Simulation summary

amorphous In-Ga-Zn oxide (In:Ga:Zn = 1:4:1), O atom (bonded to 1 In, 1 Ga and 1 Zn; 3.33 Å from the defect) at interstitial H (charge -1; as H on metal; nearest metals In at 1.9 Å, Ga at 1.9 Å, Zn at 2.6 Å, Ga at 2.8 Å and Zn at 3.1 Å)
functional: LAK on r2SCAN geometries
remark: such values missed their lab check; a learned potential made the glass; usually not the lowest form at this charge; includes a lasting rearrangement of the glass
nuclear quadrupole coupling constant C_Q of ¹⁷O: 4.94 MHz

indium gallium oxide (amorphous, 1 In per 2 Ga), O atom (bonded to 1 In and 2 Ga; 3.11 Å from the defect) at an O vacancy (charge 0; the missing O was bonded to 1 In and 2 Ga; nearest metals In at 1.7 Å, Ga at 1.8 Å, Ga at 2.8 Å, Ga at 3.1 Å and In at 3.3 Å)
functional: DFT-r2SCAN
remark: such values missed their lab check; a learned potential made the glass; includes a lasting rearrangement of the glass
nuclear quadrupole coupling constant C_Q of ¹⁷O: 4.98 MHz
EFG asymmetry parameter η: 0.56